Computed values

RPBE on r2SCAN geometries gives an iron dopant on a carbon site in cubic TiC (titanium carbide) (space group Fm-3m, no. 225) (remark: not checked against measurements) a solution energy (against bulk Fe and diamond) of 4.44 eV.
PBEsol predicts that the band of the C-H stretch of CH3 bonded to N (the lower in wavenumber of 2 such; one mode per cell) at the reacting site after the step SiMe3(NMe2) → SiMe3* + NMe2* on bare buckled-dimer Ge(100)-p(2×2) surface (cell area 1.3 nm²) (remark: not checked against measurements; the product may have lower forms) has an infrared intensity (per cell, field normal to the surface) of 0.0 km/mol.
transition-state theory with Eckart tunneling on r2SCAN-D4//ωB97X-D3(BJ) predicts that MoOF4(g) + (CH3)2NNH2(g) → MoO(CH3N(CH3)NH)F3(g) + HF(g) (remark: the same calculation in ωB97M-V missed its lab check on rates; overstated, as the saddle lies below the reactants) has a log10 of the rate constant in cm³ molecule⁻¹ s⁻¹ (100 °C, high-pressure limit) of -11.2, a log10 of the rate constant in cm³ molecule⁻¹ s⁻¹ (200 °C, high-pressure limit) of -12.1, a log10 of the rate constant in cm³ molecule⁻¹ s⁻¹ (300 °C, high-pressure limit) of -12.7 and a log10 of the rate constant in cm³ molecule⁻¹ s⁻¹ (400 °C, high-pressure limit) of -13.0.
TASK gives interstitial oxygen near the interface between SiO2 and Si(111) (9.0 Å into the Si from interface 2, bonded to 2 Si at charge 0) (remark: one site in one model; shallow levels aren't counted) a stable charge across the gap of Si of 0.00 e.
LAK on r2SCAN geometries gives an In atom (bonded to 5 O; 2.21 Å from the defect) at an O vacancy holding two H (charge 0; as two H on metals; the missing O was bonded to 3 In; nearest metals In at 1.8 Å, In at 2.2 Å, In at 2.3 Å, In at 3.1 Å and In at 3.3 Å) in a-InZnO (In:Zn = 5:1) (remark: such values missed their lab check, which had only other elements; a learned potential made the glass; includes a lasting rearrangement of the glass) a quadrupole coupling C_Q of ¹¹⁵In of 279 MHz.
r2SCAN-D4//ωB97X-D3(BJ) predicts that the gas-phase formation of Ti(OH)4 and HBr from Ti(OH)3Br and H2O by protonolysis (remark: the same calculation in ωB97M-V missed its lab check on transition metals' reaction enthalpies) has a reaction enthalpy at 298 K of 33.7 kJ/mol.
PBEsol ΔSCF on r2SCAN+rVV10 geometries gives an O atom (in C2H3O2; bonded to C; accepting an H bond from O) of the adsorbed product of the step OH* + AcOH → OAc* + H2O on hydroxylated rutile SnO2(110), with 4.7 terminal OH and 4.7 bridging OH per nm² (coverage 0.78 per nm²) (remark: not checked against measurements; the product may have lower forms) a core-level O 1s binding-energy shift (relative to O bonded to C in gaseous AcOH) of -1.24 eV.
r2SCAN predicts that P on Si's site with added H near the interface of nitrided SiO2 on the polar faces of 4H-SiC (d = 3.3 Å into 4H-SiC, interface 1, 4H-SiC (0001) (Si face)/nitrided SiO2) (remark: one site in one model; shallow levels aren't counted; the passivant doesn't stay bonded at the defect; its depth differs with its charge) has a stable charge with the Fermi level at the VBM of 4H-SiC of 2 e and a stable charge with the Fermi level at the CBM of 4H-SiC of 0.00 e.
r2SCAN on r2SCAN+rVV10 geometries predicts that a surface Ti atom (bonded to H and 10 Ti, and to O and C of the adsorbate; 0.1 Å above the adsorbate-free surface's top heavy atom) beside reacted acetylacetone (enol) (split into C5H7O (on Ti), O (on Ti) and H (on Ti)) on clean Ti(0001) (0.84 nm⁻² coverage) (remark: other products may be lower) has a Bader charge of Ti (ground state) of 0.77 e and a Bader charge of Ti (with the core hole, counting its charge) of 0.19 e.
r2SCAN on HSE06 geometries predicts that a defect pair of a lanthanum dopant on a hafnium site and a tantalum dopant on a hafnium site in ferroelectric orthorhombic HfO2 (charge -3, spin 1/2, about C1 symmetry, nucleus: Ta with 6 O at 2.00 to 2.39 Å and 1 Hf at 2.93 Å, part of the defect and with the most spin) (remark: the electron may be partly the host's own) has a net spin on the atom (in its Voronoi cell) of 0.527 electrons.
LAK on r2SCAN geometries predicts that a metal with a share of the trapped electrons at interstitial H (charge -1; with two electrons trapped on metals) in amorphous InGaZnO4 generated with a cooling rate of 3 K/ps (remark: such values missed their lab check; a learned potential made the glass; some sites may ionize in a larger cell; most sites include a lasting rearrangement of the glass; most sites are probably less stable than at charge +1) has a size of the quadrupole coupling C_Q of ⁶⁷Zn (mean over 6 sites where that is Zn) of 24.3 MHz, a size of the quadrupole coupling C_Q of ⁶⁷Zn (lowest of 6 sites where that is Zn) of 8.5 MHz, a size of the quadrupole coupling C_Q of ⁶⁷Zn (highest of 6 sites where that is Zn) of 48.2 MHz, a scatter (1σ) of the size of the quadrupole coupling C_Q of ⁶⁷Zn (over 6 sites where that is Zn) of 13.1 MHz, a size of the quadrupole coupling C_Q of ⁷¹Ga (mean over 11 sites where that is Ga) of 21.5 MHz and a size of the quadrupole coupling C_Q of ⁷¹Ga (lowest of 11 sites where that is Ga) of 8.0 MHz.
r2SCAN gives an O atom (neighbours Ga at 1.81 Å (which has 4 O), Zn at 1.91 Å (3 O), Zn at 1.93 Å (4 O); 3.91 Å from the defect) at an O vacancy holding one H (charge 0; as H on metal; the missing O was bonded to 1 Ga and 3 Zn; nearest metals Ga at 2.0 Å, Zn at 2.0 Å, Zn at 2.3 Å, Zn at 2.4 Å and Ga at 3.6 Å) in a-GaZnO (Ga:Zn = 1:2) (remark: not checked against measurements; a learned potential made the glass; this form is never the stable one in HSE06) an isotropic ¹⁷O hyperfine coupling of -35.6 MHz, a principal ¹⁷O hyperfine value (smallest in size) of -28.2 MHz, a principal ¹⁷O hyperfine value (middle in size) of -28.5 MHz and a principal ¹⁷O hyperfine value (largest in size) of -50.2 MHz.
r2SCAN predicts that a defect pair of a beryllium dopant on a gallium site and a fluorine dopant on a nitrogen site in wurtzite GaN (charge -1, C1 but nearly Cs symmetry, local vibrational mode: the 3rd highest of 4, in a phonon gap) (remark: its lab check passed, but had no case like this) has a harmonic wavenumber of 467 cm-1 and a harmonic wavenumber (¹⁵N in place of ¹⁴N at an N 1.83 Å from the defect's Be) of 463 cm-1.
HSE06 predicts that a defect pair of a niobium dopant on a zirconium site and interstitial hydrogen in baddeleyite (ZrO2) (charge -1, spin 1/2, about C1 symmetry, nucleus: Zr with 7 O at 2.07 to 2.27 Å, 3.53 Å from the atom with the most spin) (remark: not checked against measurements) has a quadrupole coupling eQVzz/h of ⁹¹Zr of -18.8 MHz and a field-gradient asymmetry η of 0.24.
r2SCAN ΔSCF on r2SCAN+rVV10 geometries gives a C atom (bonded to H and 2 C, and to Ti of the surface; C-C 1.36 to 1.48 Å, C-surface Ti 2.74 Å; one of 2 alike) of intact adsorbed pyridine on bare TiN(100) (coverage 0.86 per nm²) (remark: not checked against measurements) a core-level C 1s binding-energy shift (relative to C bonded to H and 2 C in gaseous pyridine, the lower in binding energy of 2 such, after adding the adsorbate-free surface's work function) of -3.53 eV, an initial-state part of the C 1s shift (relative to C bonded to H and 2 C in gaseous pyridine, the lower in binding energy of 2 such, after adding the adsorbate-free surface's work function) of -0.79 eV and a final-state (screening) part of the C 1s shift (relative to C bonded to H and 2 C in gaseous pyridine, the lower in binding energy of 2 such, after adding the adsorbate-free surface's work function) of -2.74 eV.
r2SCAN+rVV10//rev-vdW-DF2 predicts that CH3CH2CH2* → CH3CH2CH* + H* on Ir(100) (remark: the same calculation in rev-vdW-DF2 missed its lab check) has an activation barrier from the adsorbed reactant of 0.04 eV.
r2SCAN gives an O atom (bonded to 4 In; 2.66 Å from the defect) at interstitial H (charge +1; as a hydroxyl; nearest metals In at 2.5 Å, In at 2.6 Å, In at 2.7 Å, In at 2.8 Å and In at 2.9 Å) in glassy In2O3 (remark: not checked against measurements; a learned potential made the glass; without the cell's charged background, about 0.2 eV higher per unit of positive charge; with the core hole its sign may differ) an initial-state O 1s binding-energy shift (relative to its element's mean in the defect-free film) of 0.25 eV and an initial-state O 1s binding-energy shift (relative to the same atom without the defect) of 0.07 eV.
r2SCAN predicts that intergranular diffusion of Mn along the Σ5 (310)[001] symmetrical tilt boundary in fcc Rh (remark: this method missed its lab check) has a segregation energy from its most stable site in bulk Rh (negative if bound) of -0.15 eV.
PBEsol on r2SCAN geometries gives dissolved Be in Ru (space group P63/mmc) (remark: the same calculation in r2SCAN missed its lab check on differences between solutes) an equilibrium activation energy of diffusion by vacancies, from its most stable site of 4.55 eV.
r2SCAN gives a Ga atom (bonded to 4 O; 3.99 Å from the defect) at interstitial H (charge +1; as a hydroxyl; nearest metals Zn at 2.3 Å, Zn at 2.4 Å, Ga at 2.4 Å, Ga at 2.5 Å and In at 3.0 Å) in a-InGaZnO (In:Ga:Zn = 2:3:1) (remark: not checked against measurements; a learned potential made the glass; without the cell's charged background, about 0.2 eV higher per unit of positive charge; with the core hole its sign may differ) an initial-state Ga 1s binding-energy shift (relative to its element's mean in the defect-free film) of -0.22 eV and an initial-state Ga 1s binding-energy shift (relative to the same atom without the defect) of 0.06 eV.
BEEF-vdW on rev-vdW-DF2 geometries gives an ordered monolayer of the amine C6H7N (R-NH2 → RNH2*, R = phenyl) on clean Ni(111) (coverage 3.21 molecules nm⁻², 1 per surface cell) (remark: not checked against measurements; uncertain by about 0.2 μB) a change in the ferromagnetic slab's spin moment on coating of -0.2 μB per molecule.
rev-vdW-DF2 predicts that an ordered monolayer of the carboxylic acid C13H10O2 (R-COOH → RCOO* + ½ H2, R = biphenyl-4-yl) on clean Al(111) (coverage 4.84 molecules nm⁻², 2 per surface cell) (remark: not checked against measurements) has a work function of the uncoated surface of 4.24 eV.
HSE06 on r2SCAN geometries gives an In atom (bonded to 5 O; to 6 O without the defect; 2.43 Å from the defect) at an O vacancy with one H 2.5 Å away (charge -1; as H on metal; the missing O was bonded to 4 In; the metals nearest to the vacant site are In at 1.6 Å, In at 1.9 Å, In at 2.4 Å, In at 2.6 Å and Zn at 3.6 Å) in a-InZnO (In:Zn = 2:1) (remark: such values missed their lab check, which had only other elements; a learned potential made the glass; it may ionize in a larger cell; metals trap two of the electrons, and in HSE06 such forms are almost never as stable as charge +1) a quadrupole coupling C_Q of ¹¹⁵In of -62 MHz.
r2SCAN on HSE06 geometries predicts that a defect pair of a nitrogen dopant on an oxygen site and a nitrogen dopant on an oxygen site in theta-Al2O3 (charge -1, spin 1/2, on the O site with 3 Al at a mean 1.79 Å and the O site with 3 Al at a mean 1.79 Å, about C2h symmetry, nucleus: O with 4 Al at 1.80 to 2.05 Å, 2.79 Å from the atom with the most spin, mean of 4 alike) (remark: this charge is never the stable one; in a test radical the isotropic part was over 25% off the all-electron value) has an isotropic ¹⁷O hyperfine coupling a of 3.76 MHz and an axial ¹⁷O hyperfine coupling b (A∥ = a + 2b) of -0.16 MHz.
rev-vdW-DF2 gives a single Ni-for-Ta substitution 0.8 Å under the terminating Si plane of TaSi2(10-12) a distance from Ni to the nearest Ta of 2.91 Å.
ωB97M(2) with measured sublimation enthalpies predicts that the reaction WOCl4(g) + 1/2 (CH3)2NNH2(g) → W(s) + CO(g) + 1/2 N2(g) + 4 HCl(g) (remark: the same calculation in ωB97M-V missed its lab check) has a reaction enthalpy at 298 K of 1.98 eV.
r2SCAN + T-matrix and Boltzmann transport gives a barium substitutional in cubic diamond (C) (defects of charge -2 at 1×10²⁰ cm⁻³, 300 K, single-mode relaxation time approximation, no scattering by free electrons or holes) (remark: this method missed its lab check on dopants that give free carriers) a phonon frequency (below which 50% of the heat is carried) of 11 THz and a phonon mean free path (below which 50% of the heat is carried) of 140 nm.
PBEsol predicts that Fe_5 cluster on α-cristobalite SiO2(101) with 4.9 single silanols per nm² (most favorable adsorption geometry found, cluster unreacted with the surface) (remark: the same calculation in r2SCAN+rVV10 missed its lab check; may include a change of the surface itself; rests on an intact structure that is metastable against reacting with the surface) has an energy to detach one atom as an isolated adatom of 3.18 eV.
r2SCAN ΔSCF on r2SCAN+rVV10 geometries predicts that a C atom (in a molecule with no bond to the surface; bonded to 2 O and C) of intact adsorbed CF3COOH on Si(100)-(2×1) with every dimer capped by one OH and one H, the OH groups aligned on one side of the row (0.85 nm⁻² coverage) (remark: not checked against measurements; the surface is metastable, as it has a lower form; at best metastable, as a reacted form is lower) has an initial-state part of the C 1s shift (relative to C bonded to 2 O and C in gaseous CF3COOH) of -0.22 eV.
binary-encounter-Bethe (BEB) theory on G0W0 levels//ωB97X-D3(BJ) gives gaseous CHBrI (name: bromoiodomethyl radical) (remark: this method missed its lab check) a peak total electron-impact ionization cross section of 12.2 Å².
binary-encounter-Bethe (BEB) theory on G0W0 levels//ωB97X-D3(BJ) predicts that gaseous PMe2(NHMe) (name: dimethyl(methylamino)phosphine) (remark: this method missed its lab check) has a peak total electron-impact ionization cross section of 16.2 Å².
HSE06 (relaxed in HSE06) gives hydrogen interstitial defect in a-In-W-O, In/W = 5/1 (165-atom supercell, sample 4) (remark: a learned potential made the glass; the activation energy is too high, to judge by measurements on In-Ga-Zn oxides) a long-range migration barrier from the deepest site (charge +1) of 1.34 eV.